Simulation summary

Formula & Space group & Case & Method & a [angstrom] & c [angstrom] & Mean distance between the dopant and its 8 nearest neighbours [angstrom] & Change in cell volume per atom [%] \\
\hline
Ti2MnFe & P4/mmm & Ru substituting for Fe, under +1.5% of biaxial strain in the (001) plane, 1 in 8 & GGA-PBE & 3.012 & 5.925 & 2.625 & 0.457 \\